{"compound": "beta-Ge3N4", "system": "at T = 600 K", "method": "r2SCAN meta-GGA", "median free path of the heat carriers [nm]": 36, "v_median of heat-carrying phonons [km/s]": 3.6, "median phonon lifetime (heat-carrying modes) [ps]": 9.6}